Calculated properties

crystal; symmetry; system; theory; remark; result
amorphous SiO₂ after drying, with 1.4 free OH/nm² and exposed, strained Si centers; -; "surface Si atom (bonded to 3 O, and to O of the adsorbate; 1.5 Å below the adsorbate-free surface's top heavy atom) beside reacted Si(OEt)4 (split into C6H15O3Si (on O) and C2H5O (on Si)), θ = 0.69 nm⁻²"; r2SCAN on r2SCAN+rVV10 geometries; "one small patch, and a learned potential made the glass; the surface is metastable, as it has a lower form; other products may be lower"; "Bader charge on Si in the ground state 3.23 e; Si Bader charge (core-hole state, incl. hole charge) 3.45 e"
aqueous cleavage of the Si-C bond of Si(OH)3-CH=CH2 (a cluster model of a low-k film, as made or after a plasma) by HF; -; 3 additional explicit water molecules, 1 M etchant, associative mechanism; B3LYP-D4/C-PCM; this method missed its lab check; increase in Gibbs energy at 25 °C across the pair of points setting the barrier in ωB97M-V 149.4 kJ mol⁻¹
antipolar o-ZrO₂ (011) film (Pbca, freestanding, 8 cation layers thick); -; orientation given for a 10.1 × 5.3 × 5.1 Å bulk cell, each surface carrying 3 adsorbed H₂O per 74 Å²; one-shot HSE06 on r2SCAN+rVV10 orbitals and geometries; "not checked against measurements; sensitive to the arrangement of H; the k-mesh can miss a band edge"; "E_vac − E_CBM(bulk) at the surface with the higher vacuum level 1.96 eV; EA (bulk band edge, lower-vacuum-level surface) 1.93 eV"
amorphous indium gallium zinc oxide with an atomic ratio of In:Ga:Zn = 1:3:2; -; "O atom (of a hydroxyl; neighbours Zn at 2.00 Å (which has 4 O), Zn at 2.06 Å (4 O), In at 2.26 Å (5 O); H at 1.000 Å; 1.0 Å from the defect) at interstitial H (charge +1; as a hydroxyl; nearest metals Zn at 2.5 Å, In at 2.5 Å, Ga at 2.5 Å, Zn at 2.6 Å and In at 2.7 Å)"; r2SCAN; "such values missed their lab check; a learned potential made the glass"; "¹⁷O quadrupole coupling constant (C_Q) -2.77 MHz; electric field gradient asymmetry parameter 0.80"
bare α-Al2O3(0001); -; "Hf atom (in HfI3; bonded to 3 I, and to 3 O of the surface) of reacted HfI4 (split into HfI3 (on Al and O) and I (on Al)), coverage 0.73 per nm²"; r2SCAN on r2SCAN+rVV10 geometries; "other products may be lower; less sure, as electrons probably drifted into a level that the hole pulls down"; "Hf Bader charge (core-hole state, incl. hole charge) 2.27 e; number of electrons gained by the adsorbate on core-hole formation from Bader analysis, which overestimates the charge transfer 0.44"
wurtzite polymorph of GaN; -; (0001)-oriented film, -1% biaxial strain; r2SCAN; not checked against measurements; "unit-cell parameter a 3.152 Å; unit-cell dimension along the c axis 5.210 Å"
InGaZnO₄ (amorphous, low density, 5.24 g/cm³); -; "O atom (bonded to 3 In and 1 Zn; 3.32 Å from the defect) at an O vacancy holding one H (charge +1; as H on metal; the missing O was bonded to 1 In, 1 Ga and 1 Zn; nearest metals Ga at 1.6 Å, Zn at 2.1 Å, In at 2.5 Å, Zn at 3.0 Å and In at 3.6 Å)"; r2SCAN; "not checked against measurements; a learned potential made the glass; without the cell's charged background, about 0.2 eV higher per unit of positive charge; with the core hole its sign may differ"; "O 1s BE shift (initial state only) vs. mean O BE of the defect-free film 0.10 eV; initial-state chemical shift of the O 1s XPS binding energy from the same atom's defect-free value 0.11 eV"
amorphous HfO2 with 6.7 OH per nm²; -; "reaction O-H* + Hf(MeCp)2Me(OMe) → O-Hf(MeCp)2(OMe)* + CH4 (Hf(MeCp)2Me(OMe) = methoxo(methyl)bis(methylcyclopentadienyl)hafnium) at a full inhibitor layer of bis(dimethylamino)dimethylsilane (bound by SiMe2(NMe2)2 + H* → SiC4H12N* + C2H7N; 1.7 per nm²), 1.19 nm² cell"; ωB97M-V//r2SCAN+rVV10; "not checked against measurements; a surface atom is drawn up, over an unknown barrier; one patch of a glass that a learned potential made; the separated products may be too high"; ΔE, separated reactants → separated products -0.77 eV
hexagonal Ti₅Si₃; P6₃/mcm; oxygen trapped by the titanium vacancy, minimum-energy V_Ti site, O neighbors: 5 Ti; PBEsol on rescaled r2SCAN geometries; "not checked against measurements; includes the vacancy's move to another kind of site; a site further from the vacancy may bind it more"; "binding energy of interstitial oxygen to the vacancy excluding ZPE (positive for attraction) -0.64 eV; O–vacancy binding energy (relative to interstitial O, positive for attraction, with r2SCAN ZPE correction) -0.64 eV"
tetragonal CaNi₂As₂; I4/mmm; after r2SCAN structural relaxation; r2SCAN + SOC; -; mean Fermi velocity vF 5.67 ×10⁵ m/s
a-Ga-Zn-O (cation ratio Ga:Zn = 1:2); -; "Zn atom (neighbours O at 1.94, 1.98, 2.06 and 2.17 Å; nearest metal Zn at 2.72 Å; 5.45 Å from the defect) at an O vacancy holding one H (charge 0; as H on metal; the missing O was bonded to 1 Ga and 3 Zn; nearest metals Zn at 1.7 Å, Zn at 1.9 Å, Zn at 2.3 Å, Ga at 2.7 Å and Zn at 3.3 Å)"; r2SCAN; "not checked against measurements; a learned potential made the glass; the isotropic part lacks core polarization; this form is never the stable one in HSE06"; "isotropic ⁶⁷Zn hyperfine coupling constant 21.4 MHz; principal value of A(⁶⁷Zn) with the smallest magnitude 20.5 MHz; intermediate-magnitude principal value of the ⁶⁷Zn hyperfine tensor 20.6 MHz; ⁶⁷Zn hyperfine coupling Azz (largest-magnitude principal value) 23.2 MHz"
brookite TiO₂(001) (Pbca, free-standing slab, 2 cation layers); -; Miller indices referred to a 9.2 × 5.4 × 5.1 Å cell, clean surface; PBEsol on r2SCAN+rVV10 geometries; "not checked against measurements; the film left that phase as it relaxed, and what it became depends on the search"; "slab energy in excess of the bulk crystal divided by the total area of both surfaces 0.625 J m-2; magnitude of the vacuum-level offset between the two faces 0.00 eV"
gaseous OsCl3; -; name: osmium trichloride; r2SCAN-D4//ωB97X-D3(BJ); not checked against measurements; "first vertical ionization energy 9.10 eV; adiabatic ionization potential 8.57 eV; vertical electron affinity EA_v 2.42 eV; adiabatic electron affinity Eea 2.68 eV"
an adlayer of atomic Al on Ni(111); -; 0.85 nm² cell; rev-vdW-DF2; lies above a mixture of thinner and denser layers in rev-vdW-DF2; "eΦ at an adsorbate coverage of 4.7 per nm² 4.58 eV; Bader net charge per adsorbed species (mean) at 4.7/nm² 0.89 e; eΦ at an adsorbate coverage of 7.1 per nm² 4.56 eV; Bader net charge per adsorbed species (mean) at 7.1/nm² 0.79 e"
orthorhombic TiSi₂; Cmcm; Cl interstitial defect; r2SCAN; a host atom left its site as it relaxed; "Ω_rel (supercell size: 216 sites) 30.5 Å³; distance from the point-defect atom to the closest silicon atom 2.12 Å; Bader charge of the Cl defect atom -1.10 e"
diamond cubic Si; Fd-3m; O on Si's site, charge -1, C2v symmetry; RPBE at r2SCAN's lattice; -; average O–Si bond length (2 bonds of the defect O, 64-site supercell, single k-point) 1.699 Å
AlMe2Cl adsorbed on a free monolayer of WS2; -; adsorbed as the whole molecule, 0.72 per square nanometre; rev-vdW-DF2//r2SCAN+rVV10; "not checked against measurements; counts from the monomer, though the vapour can be largely dimers"; Ead (negative values indicate attraction to the surface) -0.53 eV
Lu-doped polar orthorhombic ZrO₂ (Pca2₁) with Lu on 6.25% of cation sites and charge-compensating vacancies on 1.56% of O sites; -; relaxed lattice parameters and positions (zero stress), one Zr₃₀Lu₂O₆₃ SQS, no configurational averaging; r2SCAN+rVV10; -; "ECN of Lu 6.3; average bond length lav of Lu 2.219 Å; ECN of Zr 6.7; average bond length lav of Zr 2.144 Å; ECN of O 3.4; average bond length lav of O 2.146 Å"
gas-phase reaction HCl + Si(OCH3)(OSiH3)3 → Si(OH)(OSiH3)3 + CH3Cl; -; "second reactant: a molecular model of a methoxy group; surface modeled: silica"; ωB97M-V//ωB97X-D3(BJ); not checked against measurements; ΔH‡(298 K) relative to separated reactants on the singlet surface 226.5 kJ mol⁻¹
the gas-phase dissociation MnMe(CO)4 → MnMe(CO)3 + CO; -; -; ωB97M-V//ωB97X-D3(BJ); "not checked against measurements; a ground state's spin is unsure"; bond dissociation energy at 0 K 1.25 eV
pristine Mo(110) surface; -; "reaction F* + H* → HF (ligand's removal by adsorbed hydrogen; following HF → F* + H*), A = 1.12 nm² per surface cell"; transition-state theory on RPBE//r2SCAN+rVV10; "not checked against measurements; the products lie above the transition state"; "lg(k/s⁻¹) at 100 °C -7.6; lg(k/s⁻¹) at 200 °C -3.0; lg(k/s⁻¹) at 300 °C -0.1; lg(k/s⁻¹) at 400 °C 2.0"
gaseous RuOF4; -; name: tetrafluorooxoruthenium; CCSD(T)//ωB97X-D3(BJ); "not checked against measurements; a ground state's spin is unsure"; adiabatic electron affinity Eea 4.35 eV
layered hexagonal (held flat) AlN with Sc on 25% of the cation sites; -; clamped to the wurtzite phase's (0001) plane at +1% biaxial strain, one quasi-random Al36Sc12N48 cell; r2SCAN+rVV10; not checked against measurements; "unit-cell parameter a 3.252 Å; unit-cell dimension along the c axis 4.417 Å"
conversion of surface-bound NH₃ to surface-bound NH₂ and one H adatom on Ir(111) with acac preadsorbed at an areal density of 1.9 nm⁻²; -; 1.61 nm² cell, acac: acetylacetonate; r2SCAN+rVV10//rev-vdW-DF2; "the same calculation in rev-vdW-DF2 missed its lab check on clean surfaces' barriers; the clean surface's cell may differ in width"; transition-state energy relative to that on the clean surface, both referenced to the gas phase -0.09 eV
dicobalt hexacarbonyl tert-butylacetylene adsorbed on bare cubic TaN(100), distorted; -; adsorbed as the whole molecule, 0.65 per square nanometre; r2SCAN+rVV10; "a lower magnetic state wasn't used; partly dissociated, with a bond stretched by over 18%; the thin slab distorts; the surface is metastable, as it has a lower form"; "deformation energy of the surface 3.87 eV; ΔE_def of the adsorbate 4.34 eV; adsorbate-slab interaction energy, excluding deformation energies -13.55 eV; dispersion component of the adsorption energy from the nonlocal correlation functional -1.14 eV"
bare beta-Ga₂O₃(010); -; reaction Ga(OCH3)2* + CH3OH(g) → Ga(OCH3)3* + H* (on O) at a top Ga atom (originally bonded to 3 O), surface area of 1.37 nm² per cell; r2SCAN+rVV10; "not checked against measurements; the surface is metastable, as it has a lower form"; reaction energy for uptake of the ligand -1.44 eV
a-In-Zn-O (cation ratio In:Zn = 1:3); -; "Zn atom (bonded to 3 O; to 4 O without the defect; 2.98 Å from the defect) at interstitial H (charge -1; as a hydroxyl; nearest metals In at 2.3 Å, Zn at 2.4 Å, Zn at 2.6 Å, In at 2.7 Å and Zn at 2.7 Å)"; LAK on r2SCAN geometries; "such values missed their lab check; a learned potential made the glass; it may ionize in a larger cell; metals trap two of the electrons, and in HSE06 such forms are almost never as stable as charge +1"; electric quadrupole interaction constant C_Q(⁶⁷Zn) 21.4 MHz
hafnon (HfSiO₄); -; Ge replacing Hf, charge -1, spin 1/2, about C2v symmetry, nucleus: Hf with 8 O at 2.10 to 2.26 Å, 6.59 Å from the atom with the most spin, mean of 4 alike; PBEsol on HSE06 geometries; this charge is never the stable one; ∫(ρ↑ − ρ↓) dV over the atom's Voronoi cell 0.002 electrons
4H-SiC; P6₃mc; complex formed by an O interstitial defect and P replacing Si, 4H polytype, charge +1, C1 symmetry, local vibrational mode: the 2nd highest of 3 found about its light atoms, mostly of atoms other than the defect's O and P, in a phonon gap; r2SCAN; "its lab check passed, but had no case like this; the defect has a further local mode, which wasn't calculated"; harmonic wavenumber 712 cm^-1
gaseous bis(ethylcyclopentadienyl)ruthenium (Ru(EtCp)2); -; Ru atom (bonded to 10 C), isolated gas-phase molecule; HSE06 ΔSCF on r2SCAN+rVV10 geometries; "its lab check passed, but lacked some of these elements; less sure for a transition metal in a compound"; core-level Ru 3d5/2 binding-energy shift (relative to Ru bonded to 10 C in gaseous RuCp2) -0.28 eV
dissociative attachment process e + MoF₂Cl → Cl⁻ + MoF₂ in the gas phase; -; -; CCSD(T)//ωB97X-D3(BJ); not checked against measurements; reaction threshold energy from thermochemistry at 0 K 0.59 eV
gas-phase reaction SiH₂Cl₂ + N₂H₄ → SiH₂ClNHNH₂ + HCl; -; -; r2SCAN-D4//ωB97X-D3(BJ); -; enthalpy change of the reaction at 298 K 26.8 kJ mol⁻¹